Q: What does r2SCAN+U, at 300 K with vibrations give for dimolybdenum trioxide (space group No. 167)?
A: The atomic volume at 300 K with phonon contributions (r2SCAN+U) is 12.12 A^3/atom.